The (10-12) surface of AlHf4N3 (space group P63/mmc) was studied in DFT-PBEsol, where its surface energy σ equals 2.2 J/m2. Within DFT-r2SCAN, the (11-21) surface of RaGe4O9 (space group P321) is found to have a surface energy σ of 0.9 J/m2. The (10-1) surface of TaNb2C3 (space group C2/m) was studied in DFT-r2SCAN, where its surface energy σ equals 1.6 J/m2. ZrMoGe(112) surface (space group Pnma) was studied in DFT-r2SCAN, where its surface energy σ equals 2.1 J/m2. Within r2SCAN+rVV10, Sr4Cu2O7(311) surface (space group Cmmm) is found to have a surface energy σ of 0.9 J/m2. Within DFT-r2SCAN, the (03-1) surface of In5SnSb3Te (space group P1) is found to have a surface energy σ of 0.4 J/m2. The (100) surface of SrCdGa4O8 (space group Imm2) was studied in DFT-r2SCAN, where its surface energy σ equals 1.2 J/m2. Zr3ZnO(150) surface (space group Cmcm) was studied in DFT-r2SCAN, where its surface energy σ equals 1.8 J/m2.